## Ir (Fm-3m), H migration by the interstitial mechanism, no tunneling
r2SCAN + harmonic transition-state theory results
remark: this method missed its lab check on activation energies
diffusion isotope effect D<sub>D</sub>/D<sub>H</sub> (T = 100 °C): 2.05
diffusion isotope effect D<sub>D</sub>/D<sub>H</sub> (T = 400 °C): 1.08
diffusion isotope effect D<sub>D</sub>/D<sub>H</sub> (T = 800 °C): 0.85